First-principles data

Calculations on Hf2TiS3 in P-62c with mBEEF yield an enthalpy of mixing ΔH$_{mix}$ from the P$\bar{6}$m2 end members TiS and HfS of 6.810 meV per atom.

With AM05, we obtain for TiHf$_{5}$S$_{6}$ in P$\bar{6}$2m, no. 189 (remark: doubtful: it includes the strain energy of another functional's geometry) an enthalpy of mixing ΔH$_{mix}$ from the P$\bar{6}$m2 end members TiS and HfS of 8.105 meV per atom.